Ti2FeIr2PdZnGa (I212121) | DFT-r2SCAN | mean bond length at the Ga site for 14-fold coordination: 2.801 Å